Calculated properties

Compound  Case  Functional  Remark  Result
amorphous In-Ga-Zn oxide (In:Ga:Zn = 4:1:1)  In atom (with a share of the trapped electrons; neighbours O at 2.16, 2.16, 2.21, 2.23 and 2.26 Å; nearest metal Ga at 2.93 Å; 3.87 Å from the defect) at interstitial H (charge -1; as a hydroxyl; nearest metals In at 2.4 Å, Ga at 2.5 Å, In at 2.5 Å, In at 2.6 Å and Zn at 2.7 Å)  r²SCAN ΔSCF  not checked against measurements; a learned potential made the glass; it may ionize in a larger cell; metals trap two of the electrons, and in HSE06 such forms are almost never as stable as charge +1; includes a lasting rearrangement of the glass; without the cell's charged background, about 0.2 eV higher per unit of positive charge  EB(In 3d) − ⟨EB(In 3d, defect-free film)⟩ -0.60 eV
amorphous InGaO_x (In/Ga = 1/2)  metal atom (of those within 4 Å) whose 1s level changes most at an O vacancy (charge +2)  r²SCAN ΔSCF  not checked against measurements; a learned potential made the glass; without the cell's charged background, about 0.2 eV higher per unit of positive charge; some sites include a lasting rearrangement of the glass  min. ΔBE(In 3d) (16 In sites, vs. mean In BE of the defect-free film) -0.17 eV; In 3d core-level shift (CLS) from the mean In 3d BE of the defect-free film, maximum across the 16 sites that are In 0.63 eV
amorphous In-Ga-Zn oxide (In:Ga:Zn = 2:3:1)  In atom (with a share of the trapped electrons; neighbours O at 2.09, 2.13, 2.15 and 2.62 Å; nearest metal In at 2.88 Å; 3.48 Å from the defect) at interstitial H (charge -1; as a hydroxyl; nearest metals Ga at 2.5 Å, In at 2.6 Å, In at 2.7 Å, In at 3.0 Å and In at 3.2 Å)  HSE06 ΔSCF on r²SCAN geometries  not checked against measurements; a learned potential made the glass; it may ionize in a larger cell; metals trap two of the electrons, and in HSE06 such forms are almost never as stable as charge +1; without the cell's charged background, about 0.2 eV higher per unit of positive charge  EB(In 3d) − ⟨EB(In 3d, defect-free film)⟩ -0.62 eV
amorphous InGaO_x (In/Ga = 2/1)  In atom (neighbours O at 2.05, 2.08, 2.16, 2.27 and 2.29 Å; nearest metal Ga at 3.00 Å), pristine, quenched model 8  r²SCAN ΔSCF  not checked against measurements; a learned potential made the glass  EB(In 3d) − ⟨EB(In 3d, defect-free film)⟩ 0.35 eV
amorphous InZnO_x (In/Zn = 5/1)  In atom (with a share of the trapped electrons; neighbours O at 2.14, 2.21, 2.22 and 2.32 Å; nearest metal In at 2.85 Å; 2.85 Å from the defect) at interstitial H (charge -1; as a hydroxyl; nearest metals Zn at 2.5 Å, In at 2.6 Å, In at 2.9 Å, In at 2.9 Å and In at 3.0 Å)  LAK ΔSCF on r²SCAN geometries  not checked against measurements; a learned potential made the glass; it may ionize in a larger cell; metals trap two of the electrons, and in HSE06 such forms are almost never as stable as charge +1; without the cell's charged background, about 0.2 eV higher per unit of positive charge  EB(In 3d) − ⟨EB(In 3d, defect-free film)⟩ -0.29 eV
amorphous multicomponent oxide with In, Ga and Zn cations in a mole ratio of 1:1:2  In atom (with a share of the trapped electrons; neighbours O at 2.15, 2.25, 2.26, 2.26 and 2.47 Å; nearest metal Zn at 2.60 Å; 4.14 Å from the defect) at interstitial H (charge -1; as a hydroxyl; nearest metals Zn at 2.5 Å, Zn at 2.5 Å, Zn at 2.7 Å, Ga at 2.8 Å and In at 3.1 Å)  r²SCAN ΔSCF  not checked against measurements; a learned potential made the glass; it may ionize in a larger cell; metals trap two of the electrons, and in HSE06 such forms are almost never as stable as charge +1; includes a lasting rearrangement of the glass; without the cell's charged background, about 0.2 eV higher per unit of positive charge  EB(In 3d) − ⟨EB(In 3d, defect-free film)⟩ -0.91 eV
amorphous In-Ga-Zn oxide (In:Ga:Zn = 3:1:2)  In atom (with a share of the trapped electrons; neighbours O at 2.12, 2.23, 2.33, 2.47 and 2.53 Å; nearest metal In at 3.02 Å; 4.18 Å from the defect) at interstitial H (charge -1; as a hydroxyl; nearest metals Zn at 2.4 Å, Zn at 2.5 Å, Ga at 2.9 Å, Ga at 3.2 Å and In at 3.3 Å)  LAK ΔSCF on r²SCAN geometries  not checked against measurements; a learned potential made the glass; it may ionize in a larger cell; metals trap two of the electrons, and in HSE06 such forms are almost never as stable as charge +1; includes a lasting rearrangement of the glass; without the cell's charged background, about 0.2 eV higher per unit of positive charge  EB(In 3d) − ⟨EB(In 3d, defect-free film)⟩ -0.76 eV
amorphous multicomponent oxide with In, Ga and Zn cations in a mole ratio of 2:1:1  In atom (with a share of the trapped electrons; neighbours O at 2.13, 2.19, 2.20, 2.27 and 2.37 Å; nearest metal In at 2.87 Å; 1.84 Å from the defect) at an O vacancy with one H 2.6 Å away (charge -1; as H on metal; the missing O was bonded to 3 In; the metals nearest to the vacant site are In at 1.7 Å, In at 1.8 Å, In at 2.3 Å, In at 3.1 Å and Ga at 3.4 Å)  r²SCAN ΔSCF  not checked against measurements; a learned potential made the glass; it may ionize in a larger cell; metals trap two of the electrons, and in HSE06 such forms are almost never as stable as charge +1; without the cell's charged background, about 0.2 eV higher per unit of positive charge  EB(In 3d) − ⟨EB(In 3d, defect-free film)⟩ -0.67 eV
In2O3 with an amorphous structure  In atom (with a share of the trapped electrons; neighbours O at 2.12, 2.19, 2.26, 2.36 and 2.52 Å; nearest metal In at 3.26 Å; 2.86 Å from the defect) at interstitial H (charge -1; as a hydroxyl; nearest metals In at 2.5 Å, In at 2.7 Å, In at 2.9 Å, In at 2.9 Å and In at 3.1 Å)  LAK ΔSCF on r²SCAN geometries  not checked against measurements; a learned potential made the glass; the structure isn't a minimum in HSE06; it may ionize in a larger cell; metals trap two of the electrons, and in HSE06 such forms are almost never as stable as charge +1; without the cell's charged background, about 0.2 eV higher per unit of positive charge  EB(In 3d) − ⟨EB(In 3d, defect-free film)⟩ -0.84 eV
amorphous multicomponent oxide with In, Ga and Zn cations in a mole ratio of 1:1:4  In atom (with a share of the trapped electrons; neighbours O at 2.07, 2.11 and 2.19 Å; nearest metal In at 2.75 Å; 4.09 Å from the defect) at interstitial H (charge -1; as a hydroxyl; nearest metals Zn at 2.5 Å, In at 2.6 Å, Zn at 2.9 Å, In at 2.9 Å and Zn at 3.4 Å)  LAK ΔSCF on r²SCAN geometries  not checked against measurements; a learned potential made the glass; metals trap two of the electrons, and in HSE06 such forms are almost never as stable as charge +1; includes a lasting rearrangement of the glass; without the cell's charged background, about 0.2 eV higher per unit of positive charge  EB(In 3d) − ⟨EB(In 3d, defect-free film)⟩ -0.11 eV
amorphous InZnO_x (In/Zn = 1/1)  In atom (with a share of the trapped electrons; neighbours O at 2.09, 2.10 and 2.18 Å; nearest metal In at 2.96 Å; 3.32 Å from the defect) at interstitial H (charge -1; as a hydroxyl; nearest metals Zn at 2.6 Å, Zn at 2.6 Å, In at 2.7 Å, In at 2.7 Å and Zn at 3.0 Å)  r²SCAN ΔSCF  not checked against measurements; a learned potential made the glass; it may ionize in a larger cell; metals trap two of the electrons, and in HSE06 such forms are almost never as stable as charge +1; includes a lasting rearrangement of the glass; without the cell's charged background, about 0.2 eV higher per unit of positive charge  EB(In 3d) − ⟨EB(In 3d, defect-free film)⟩ -0.59 eV
HfO2 on In2O3 (both amorphous)  In atom (bonded to 5 O at 2.03 to 2.24 Å; 2.9 Å from the defect's centre; 2.5 Å into the amorphous In2O3 from the interface) at an O vacancy with added NH (charge +5; spin moment 1 μB; 1.3 Å into the amorphous In2O3 from the interface) in a stack  r²SCAN ΔSCF on HSE06 geometries  atoms' shifts narrowly missed their lab check; one small model of the interface; the mean of any spin-split line; includes a wider rearrangement of the stack; atoms move off their sites; the passivant doesn't stay bonded at the defect  ΔBE(In 3d) vs. the interior mean of defect-free amorphous In2O3 0.84 eV
β-Ga2O3  aluminum–indium complex (Al_Ga–In_Ga), charge 0, on the Ga site with 6 O at 1.94 to 2.07 Å, atom: In with 6 O at 2.07 to 2.21 Å, part of the defect  HSE06 ΔSCF on r²SCAN geometries  such values missed their lab check, which had only other elements  In 3d core-level shift with respect to In_Ga in the 0 charge state 0.03 eV
amorphous multicomponent oxide with In, Ga and Zn cations in a mole ratio of 3:1:1  In atom (neighbours O at 1.99, 2.06, 2.18, 2.29 and 2.61 Å; nearest metal In at 3.16 Å; 2.46 Å from the defect) at an O vacancy (charge +2; the missing O was bonded to 3 In; nearest metals In at 2.2 Å, In at 2.5 Å, In at 3.1 Å, Ga at 3.5 Å and In at 3.5 Å)  HSE06 ΔSCF on r²SCAN geometries  not checked against measurements; a learned potential made the glass; without the cell's charged background, about 0.2 eV higher per unit of positive charge  EB(In 3d) − ⟨EB(In 3d, defect-free film)⟩ 0.88 eV
amorphous multicomponent oxide with In, Ga and Zn cations in a mole ratio of 3:2:1  In atom (with a share of the trapped electrons; neighbours O at 2.16, 2.18, 2.22, 2.33 and 2.50 Å; nearest metal In at 2.90 Å; 1.94 Å from the defect) at an O vacancy (charge 0; the missing O was bonded to 3 In; nearest metals In at 1.9 Å, In at 1.9 Å, In at 2.5 Å, In at 3.0 Å and Ga at 3.4 Å)  LAK ΔSCF on r²SCAN geometries  not checked against measurements; a learned potential made the glass  EB(In 3d) − ⟨EB(In 3d, defect-free film)⟩ -0.32 eV
amorphous InGaO_x (In/Ga = 1/1)  In atom (with a share of the trapped electrons; neighbours O at 2.12, 2.15, 2.21 and 2.33 Å; nearest metal Ga at 2.63 Å; 1.85 Å from the defect) at an O vacancy (charge 0; the missing O was bonded to 1 In and 2 Ga; nearest metals Ga at 1.4 Å, In at 1.9 Å, Ga at 2.2 Å, In at 3.6 Å and Ga at 3.7 Å)  LAK ΔSCF on r²SCAN geometries  not checked against measurements; a learned potential made the glass  EB(In 3d) − ⟨EB(In 3d, defect-free film)⟩ -0.42 eV
amorphous InZnO_x (In/Zn = 2/1)  nearest metal to an H on metal at an O vacancy holding two H (charge +2)  HSE06 ΔSCF on r²SCAN geometries  not checked against measurements; a learned potential made the glass; without the cell's charged background, about 0.2 eV higher per unit of positive charge; some sites include a lasting rearrangement of the glass  mean In 3d core-level binding-energy shift over 6 In sites (relative to the In mean in the defect-free film) -0.04 eV; min. ΔBE(In 3d) (6 In sites, vs. mean In BE of the defect-free film) -0.36 eV; In 3d core-level shift (CLS) from the mean In 3d BE of the defect-free film, maximum across the 6 sites that are In 0.29 eV
amorphous In-Ga-Zn oxide (In:Ga:Zn = 1:4:1)  In atom (neighbours O at 2.18, 2.20, 2.21, 2.26 and 2.47 Å; H at 1.78 Å; nearest metal Zn at 3.24 Å; 1.78 Å from the defect) at an O vacancy holding two H (charge 0; as two H on metals; the missing O was bonded to 1 In, 1 Ga and 1 Zn; nearest metals Zn at 2.1 Å, Ga at 2.2 Å, In at 2.6 Å, Ga at 2.8 Å and Zn at 3.1 Å)  HSE06 ΔSCF on r²SCAN geometries  not checked against measurements; a learned potential made the glass  EB(In 3d) − ⟨EB(In 3d, defect-free film)⟩ -0.29 eV
Al2O3 on In3GaZn2O8 (both amorphous)  In atom (bonded to 4 O at 2.09 to 2.15 Å and 1 F at 2.24 Å; bonded to the added F; 0.7 Å into the amorphous Al2O3 from the interface) at an O vacancy with added F (charge +1; 1.2 Å into the amorphous In3GaZn2O8 from the interface) in a stack  HSE06 ΔSCF  atoms' shifts narrowly missed their lab check; one small model of the interface  In 3d core-level shift relative to the same atom in the defect-free structure 0.76 eV
low-density amorphous InGaZnO4 (5.53 g/cm³)  In atom (with a share of the trapped electrons; neighbours O at 2.12, 2.14, 2.15 and 2.22 Å; nearest metal In at 2.81 Å; 2.49 Å from the defect) at an O vacancy holding one H (charge -1; as H on metal; the missing O was bonded to 3 In and 1 Zn; nearest metals Zn at 2.1 Å, In at 2.3 Å, In at 2.5 Å, In at 2.5 Å and In at 2.8 Å)  r²SCAN ΔSCF  not checked against measurements; a learned potential made the glass; it may ionize in a larger cell; metals trap two of the electrons, and in HSE06 such forms are almost never as stable as charge +1; without the cell's charged background, about 0.2 eV higher per unit of positive charge  EB(In 3d) − ⟨EB(In 3d, defect-free film)⟩ -0.40 eV
amorphous In-Ga oxide (In:Ga = 1:5)  In atom (with a share of the trapped electrons; neighbours O at 2.07, 2.18, 2.23 and 2.50 Å; nearest metal Ga at 2.60 Å; 3.67 Å from the defect) at interstitial H (charge -1; as a hydroxyl; nearest metals Ga at 2.6 Å, In at 2.7 Å, Ga at 2.8 Å, Ga at 2.9 Å and Ga at 3.2 Å)  LAK ΔSCF on r²SCAN geometries  not checked against measurements; a learned potential made the glass; metals trap two of the electrons, and in HSE06 such forms are almost never as stable as charge +1; includes a lasting rearrangement of the glass; without the cell's charged background, about 0.2 eV higher per unit of positive charge  EB(In 3d) − ⟨EB(In 3d, defect-free film)⟩ -0.37 eV